[r2SCAN+rVV10 on rescaled rev-vdW-DF2 geometries] fluorine in-diffusion at the Al-terminated (001) surface of θ-CuAl₂, θ_F = 9.6 nm⁻² (7 atoms/cell), least-bound atom, IS: lowest subsurface minimum at depth ≤ 2.15 Å, FS: lowest minimum at depth 2.15–5 Å, rest of the adlayer still adsorbed (remark: not checked against measurements; the layer reconstructs the surface, and other reconstructions may be lower; a whole plane shifted sideways, so it may depend on the slab's size; metastable, as a structure with a displaced host atom lies lower; a lower minimum on the outer side makes the barrier from there higher; the saddle leads to a state with a displaced host atom): overall activation energy (no ZPE) = 0.75 eV
[rev-vdW-DF2//r2SCAN+rVV10] hydroxylated m-HfO₂(001) slab carrying 7.6 bridging OH groups per square nanometre, reaction O-Zr(NMe2)3* + H2O → O-Zr(NMe2)2(OH)* + HNMe2 (co-reactant's ligand exchange; following O-H* + Zr(NMe2)4 → O-Zr(NMe2)3* + HNMe2; the grafted Zr is bonded to two O and one OH of the surface), 1.06 nm² surface cell (remark: r2SCAN+rVV10 missed its lab check on barriers; a higher saddle may lie on the way; a lower path may exist; the barrier may be largely the molecule's release from another site; the path ends above the lowest product, and the step's own rise may be far lower): maximum rise in energy from any state to a later one on the full reaction and desorption profile = 0.93 eV
[rev-vdW-DF2//r2SCAN+rVV10] hydroxylated hexagonal La2O3(0001), with 10.0 OH per nm², etch step *La + *OH + HCl(g) → *La-Cl + H2O(g) (HCl turning OH into H2O), 1.20 nm² cell (remark: not checked against measurements; a higher saddle may lie on the way; includes a rearrangement after desorption; no saddle was found; the surface has many forms, and lower ones may exist; the surface is metastable, as it has a lower form): largest forward energy span between any two states of the reaction profile, including desorption = 0.31 eV
[rev-vdW-DF2//r2SCAN+rVV10] α-AlF3(01-12) at its sixfold site, ligand transfer F* + SiBr4 → Br* + SiFBr3, which hands Br to a top Al atom (originally bonded to 6 F), 1.92 nm² cell (remark: r2SCAN+rVV10 missed its lab check on barriers; a more strongly bound state lies off this path; the saddle may be that of another motion): effective activation energy Ea,eff (largest uphill climb from any state to a later one, desorption included) = 0.45 eV
[r2SCAN+rVV10 on rescaled rev-vdW-DF2 geometries] inward migration of H at Si-terminated C49-TiSi₂(021), axes a < c < b, the most weakly bound atom of an adsorbed layer of 9.8 H atoms/nm² (8 per cell), with the others left on the surface, from its most stable site on the surface to that up to 2.37 Å deep (remark: not checked against measurements; the real surface would probably be partly covered by its own adatoms): overall activation energy (no ZPE) = 1.13 eV
[HSE06-D3(BJ)//r2SCAN+rVV10 with a ωB97M-V cluster correction] β-Si3N4(0001) with 6.0 NH2 and 6.0 NH per nm², reaction N-TaCl4* + N2H4 → N-TaCl3(NHNH2)* + HCl (co-reactant's ligand exchange; following N-H* + TaCl5 → N-TaCl4* + HCl; the grafted Ta is bonded to one N of the surface; one surface proton has also moved), 1.50 nm² cell (remark: r2SCAN+rVV10 missed its lab check on barriers; a higher saddle may lie on the way; other bonds change too; the path ends above the lowest product, and the step's own rise may be far lower): maximum rise in energy from any state to a later one on the full reaction and desorption profile = 2.26 eV
[HSE06-D3(BJ)//r2SCAN+rVV10 with a CCSD(T) cluster correction] low quartz SiO₂(10-10) with 7.6 vicinal silanols per square nanometre, etch step (*O)3Si(OH) + HF(g) + NH3(g) → (*O)2SiF(OH) + *OH + NH3(g) (HF breaking the Si-O back bond, with NH3 as the proton's relay), 1.31 nm² supercell (remark: r2SCAN+rVV10 missed its lab check on barriers; a better way to the gas may need less; a higher saddle may lie on the way; a proton is already shared or passed in the adsorbed state): largest forward energy span between any two states of the reaction profile, including desorption = 2.04 eV
[r2SCAN+rVV10] Si(100)-(2×1), with one H on each dimer atom, reaction Si-H* + Sb(NMe2)3 → Si-Sb(NMe2)2* + HNMe2 (ligand exchange on a hydrogen-ended surface), 1.18 nm² cell (remark: not checked against measurements; includes a rearrangement after desorption): maximum uphill energy along the full pathway through desorption, from any state to any later one = 0.50 eV